Computed values

Q: What does r2SCAN meta-GGA give for Cu at the fcc Ir Σ7 (321)[-111] symmetric tilt GB (solute replacing Ir at 3.5 Å from the GB plane, coverage of 1 atom per 0.83 nm²) (remark: this method missed its lab check)?
A: The ΔE_seg (bulk Ir substitutional reference, negative = exothermic segregation) is -0.16 eV.